Compound & Symmetry & Method & Near-Fermi-level density of states (DOS, window half-width ≈ 0.2 eV) [states/eV per atom] & Spin polarization near the Fermi level [%] & Largest on-site spin moment [Bohr magnetons] \\
\hline
Co$_{2}$Cu & I4/mcm, #140 & DFT-PBE & 1.099 & -71.23 & 1.672 \\